Calculated properties

| Compound | Space group | System | experiment | Functional | Remark | Result |
|---|---|---|---|---|---|---|
| GeNb2MoS6 | P63/mcm | - | - | r2SCAN+rVV10 | - | density ρ 4.75 g/cc; E_coh 5.25 eV per atom |
| ZnCd₆Sb₂Te₄(111̄) surface | C2 | - | - | r2SCAN+rVV10 | may be polar | surface energy 0.5 J m⁻² |
| SiSF₂(013) surface | Amm2 | - | - | r2SCAN+rVV10 | - | surface energy 0.1 J m⁻² |
| Sn₂Os₈Ta₃Sc₃ | Pm3̄m | - | - | r2SCAN+rVV10 | - | shear modulus G 138 GPa; Young's modulus 350 GPa |
| InKS₂ | C2/c | - | - | HSE06+D3 | - | magnetic moment 0.0 μB per atom |
| Zr6Ru6OsAl | R-3 | (02-21) surface | - | r2SCAN meta-GGA | - | surface energy 2.5 J m⁻² |
| rhombohedral molybdenum diboride(101̄4) surface | - | - | - | r2SCAN meta-GGA | - | electron work function 4.8 eV |
| uranyl selenate | P1̄ | - | UO2(SeO4) (phase not stated): formation enthalpy -1539.3 kJ/mol (298.15 K) | r2SCAN+D4 | - | E_f -1.9 eV per atom |
| Ti₂MnO₄ | Pnnm | - | Ti2MnO4 (spinel, Fd-3m): density 4.37 g/cm³ (pycnometry) | r2SCAN meta-GGA | - | density ρ 4.56 g/cc; energy relative to competing phases 32 meV atom⁻¹; E_coh 6.25 eV per atom |
| AlGa₂Ge₃As₃O₁₈ | P312 | - | - | r2SCAN meta-GGA | - | compression modulus 223 GPa |
| AlLiSi₂C₃ | Cmc2₁ | - | - | r2SCAN meta-GGA | - | magnetic moment 0.0 μB per atom |
| bismuth sulfide | C2/m | - | Bi2S3 (Pnma): smallest direct gap 1.7 eV (electrodeposited film) | r2SCAN+rVV10 | - | theoretical smallest direct band-gap energy Eg,dir 1.09 eV |
| OsNbSb | Pnma | - | - | r2SCAN meta-GGA | - | shear modulus G 59 GPa; Young's modulus 159 GPa |
| MgBe4N3 | P-3m1 | - | - | r2SCAN meta-GGA | - | average volume per atom 8 A^3/atom |
| CoFeAs(311) surface | F4̄3m | - | - | r2SCAN meta-GGA | - | surface energy 1.6 J m⁻² |
| CdTa₃P₂S₂ | P6₃/mmc | - | - | r2SCAN meta-GGA | - | density ρ 8.88 g/cc; E_coh 5.68 eV per atom; Fermi-level density of states 0.243 per eV per atom |
| GeSi₈C₉ | P6₃cm | H at an interstitial site | - | r2SCAN+rVV10, against HSE06's band edges | - | deepest defect level measured from the nearest band edge 1.20 eV; donor CTL below the CB minimum 1.20 eV; acceptor ionization energy 1.74 eV |
| Mg₃YSrLiN₄ | P3m1 | - | - | HSE06 hybrid DFT | - | theoretical bandgap energy 2.6 eV |
| Au₂Ir₂Cr₃ | P4/mmm | - | - | r2SCAN meta-GGA | - | average volume per atom 15 A^3/atom |
| Hf₂Ac₂O₇ | Fd3̄m | - | - | r2SCAN meta-GGA | - | average volume per atom 15 A^3/atom |
| Zr₂Tl₂O₇ | Fd3̄m | - | - | r2SCAN meta-GGA | - | average volume per atom 13 A^3/atom |
| TiPbGe₄O₁₂ | P3̄1m | - | - | r2SCAN+rVV10 | - | compression modulus 223 GPa |
| Cd2Sb4SiBr8 | P3m1 | - | - | r2SCAN+rVV10 | - | E_f -0.7 eV per atom |
| tricalcium tungstate(112̄0) surface | R3 | against: GaN | - | band alignment in G0W0 (on r2SCAN's bands) | about 0.4 eV less on a face of like energy | G0W0 valence band offset (hole barrier) from GaN 0.86 eV; minimum carrier injection barrier from GaN in G0W0 0.86 eV |
| Pb₃Zr₆C₄ | R3m | - | - | r2SCAN meta-GGA | - | shear modulus G 72 GPa; Young's modulus 177 GPa |
| V₈Ti₇BO₂₈ | P1 | - | - | r2SCAN+U | - | compression modulus 138 GPa |
| HfGe2N4 | P-3m1 | - | - | HSE06 hybrid DFT | - | theoretical smallest direct band-gap energy Eg,dir 2.61 eV; theoretical energy gap including spin-orbit interaction 2.38 eV |
| NdLiCl₄(101) surface | I4₁/a | - | - | r2SCAN+rVV10 | 4f levels left out | IP 7.8 eV |
| ReVO₆ | P1 | no spin | - | r2SCAN+U | - | E_f -2.0 eV per atom |
| PbSbF₇ | P2₁ | - | - | HSE06 hybrid DFT | - | theoretical bandgap energy 5.8 eV |
| MgNdCsTe₃ | Cmcm | - | - | vdW-DF-cx | 4f moments left out | magnetic moment 0.0 μB per atom |
| MoZr₂BCN(010) surface | Cmcm | - | - | r2SCAN meta-GGA | - | surface energy 1.2 J m⁻² |